DFT results

Compound & Space group & Functional & Result & experimental value \\
\hline
Ta3Ru8Sn5 & C2/m & DFT-r2SCAN & crystal density 12.38 g/cm3; energy above the convex hull of competing phases 28 meV/atom; E$_{coh}$ 5.92 eV per atom; N(E$_{F}$) 0.12 per eV per atom & - \\
monoclinic MgAl$_{4}$B$_{2}$O$_{10}$ & P2$_{1}$/c & DFT-r2SCAN & crystal density 3.70 g/cm3; energy above the convex hull of competing phases 8 meV/atom; E$_{coh}$ 6.43 eV per atom & - \\
orthorhombic Pt$_{3}$In$_{2}$ & Pnma & DFT-r2SCAN & crystal density 14.65 g/cm3; energy above the convex hull of competing phases 40 meV/atom; E$_{coh}$ 4.91 eV per atom; N(E$_{F}$) 0.30 per eV per atom & - \\
monoclinic SbAsSeS$_{2}$ & P2$_{1}$/c & r2SCAN+D4 & crystal density 4.30 g/cm3; energy above the convex hull of competing phases 16 meV/atom & - \\
post-titanite CaGe$_{2}$O$_{5}$ & - & DFT-r2SCAN & crystal density 5.08 g/cm3; energy above the convex hull of competing phases -12 meV/atom; E$_{coh}$ 5.29 eV per atom & CaGe2O5 (phase not stated): density = 4.86 g/cm³ \\
monoclinic ordered AgGaTe$_{0.5}$S$_{1.5}$ & C2 & DFT-r2SCAN & crystal density 5.10 g/cm3; energy above the convex hull of competing phases 25 meV/atom; E$_{coh}$ 3.35 eV per atom & - \\
monoclinic TlAl$_{7}$Cr$_{7}$GeSb$_{8}$O$_{48}$ & C2 & r2SCAN+U & crystal density 5.84 g/cm3; energy above the convex hull of competing phases 41 meV/atom & - \\
monoclinic RbMgBO$_{3}$ & P2$_{1}$/c & DFT-r2SCAN & crystal density 3.11 g/cm3; energy above the convex hull of competing phases 29 meV/atom; E$_{coh}$ 5.44 eV per atom & - \\
monoclinic Y$_{9}$ON$_{6}$F$_{5}$ & Cm & DFT-r2SCAN & crystal density 5.58 g/cm3; energy above the convex hull of competing phases 49 meV/atom; E$_{coh}$ 6.30 eV per atom; N(E$_{F}$) 0.14 per eV per atom & - \\
rhombohedral Ca$_{7}$Cd$_{4}$Sb$_{4}$Te$_{5}$ & R$\bar{3}$m & r2SCAN+rVV10 & crystal density 5.08 g/cm3; energy above the convex hull of competing phases 6 meV/atom; E$_{coh}$ 3.46 eV per atom & - \\
trigonal La$_{4}$Ir$_{9}$B$_{2}$ & P$\bar{3}$m1 & r2SCAN+rVV10 & crystal density 15.12 g/cm3; energy above the convex hull of competing phases 10 meV/atom; E$_{coh}$ 7.28 eV per atom; N(E$_{F}$) 0.39 per eV per atom & - \\
orthorhombic TaPd$_{3}$ & Pmmn & DFT-r2SCAN & crystal density 13.65 g/cm3; energy above the convex hull of competing phases 10 meV/atom; E$_{coh}$ 5.54 eV per atom; N(E$_{F}$) 0.48 per eV per atom & - \\
orthorhombic PtSi & P2$_{1}$2$_{1}$2$_{1}$ & DFT-r2SCAN & crystal density 12.24 g/cm3; energy above the convex hull of competing phases -33 meV/atom; E$_{coh}$ 5.87 eV per atom; N(E$_{F}$) 0.23 per eV per atom & PtSi (MnP type, Pnma): density = 12.4 g/cm³ \\
Nb2Ni5Pd & P21/m & DFT-r2SCAN & crystal density 9.60 g/cm3; energy above the convex hull of competing phases 39 meV/atom; E$_{coh}$ 5.30 eV per atom; N(E$_{F}$) 0.62 per eV per atom & - \\
NaTi4SiN3 & Cmcm & DFT-r2SCAN & crystal density 3.94 g/cm3; E$_{coh}$ 5.67 eV per atom; N(E$_{F}$) 0.602 per eV per atom & - \\
rhombohedral MgIn$_{2}$Se$_{2}$S$_{2}$ & R$\bar{3}$m & r2SCAN+rVV10 & crystal density 4.43 g/cm3; energy above the convex hull of competing phases 9 meV/atom; E$_{coh}$ 3.64 eV per atom & - \\